We ran r2SCAN+rVV10 on C14H18CuMo4N10O13 [No. 2] and found that its elastic tensor component C44 is 13.7 GPa, its elastic tensor component C55 is 9.2 GPa, its elastic tensor component C66 is 15.6 GPa, its elastic tensor component C14 is 3.1 GPa, its elastic tensor component C15 is 3.6 GPa and its elastic tensor component C16 is 8.0 GPa. When Ba2Cu2ThSe5 [C2/m] is calculated with r2SCAN+rVV10, the elastic tensor component C44 is 25.7 GPa, the elastic tensor component C55 is 29.1 GPa, the elastic tensor component C66 is 37.0 GPa, the elastic tensor component C15 is -0.8 GPa, the elastic tensor component C25 is 0.7 GPa and the elastic tensor component C35 is -8.9 GPa. When Zn3TeS2 [No. 9] is calculated with r2SCAN meta-GGA, the elastic tensor component C44 is 28.1 GPa, the elastic tensor component C55 is 27.2 GPa, the elastic tensor component C66 is 35.8 GPa, the elastic tensor component C15 is 11.2 GPa, the elastic tensor component C25 is -11.1 GPa and the elastic tensor component C35 is -0.5 GPa. When FeBaP2O7 [No. 14] is calculated with r2SCAN+U, the elastic tensor component C44 is 34.2 GPa, the elastic tensor component C55 is 38.2 GPa, the elastic tensor component C66 is 45.7 GPa, the elastic tensor component C15 is 13.1 GPa, the elastic tensor component C25 is 10.1 GPa and the elastic tensor component C35 is -0.9 GPa.